| formula | symmetry | method | shear elastic modulus [GPa] | Young's modulus [GPa] |
|---|---|---|---|---|
| ordered Hf₀.₂₅Ti₀.₇₅C | Pm3̄m, #221 | DFT-r2SCAN | 190 | 456 |
| HfPtGa intermetallic | Pnma, #62 | DFT-r2SCAN | 59.7 | 161 |
| Ba₄SbAsO | I4mm, #107 | DFT-r2SCAN | 20 | 51 |
| MnPd₄ intermetallic | I4/m, #87 | DFT-r2SCAN | 54 | 146 |